| Crystal | Space group | Case | Functional | Remark | Result |
|---|---|---|---|---|---|
| Bi3GeSbTe7 | P3m1 | under uniaxial strain of -2.4% in the [11-20] direction | rev-vdW-DF2 | doubtful: the gap is so narrow that the bands may be inverted | hole effective mass (harmonic mean over directions) 0.072 m0 |
| NbS8TaW2 | P1 | -3% equibiaxial strain in (100), other strain components zero | vdW-DF2 | doubtful: the average over energy may be far from the value at the Fermi level itself, and can even change the other way | density of electronic states g(E) within roughly 0.4 eV on either side of the Fermi level 0.434 states/eV per atom |
| La4Se3 | R-3m | - | PET-OMat-S (machine-learned potential) | - | cell volume per atom 31.2 A^3/atom |
| rock-salt zinc oxide | - | under uniaxial strain of +2% in the [110] direction | PW91 | - | minimum optical phonon frequency ω_min at the Γ point (imaginary modes negative) 174.6 cm-1 |
| ordered Sn0.125Si0.875C | R3m | - | SevenNet-0 (machine-learned potential) | - | cell volume per atom 11.2 A^3/atom |
| In3GaAs4 | R3m | on the lattice of In3GaP4 | PBEsol | - | minimum optical phonon frequency ω_min at the Γ point (imaginary modes negative) 22.77 cm-1 |
| O6Si2Zr | C2 | under uniaxial strain of -1% in the [100] direction | RPBE | doubtful | conduction-band effective mass 3.73 m0 |
| BiSb5Tl6 | P-4m2 | - | PBE | - | formation energy from the elements 0.15 eV/atom |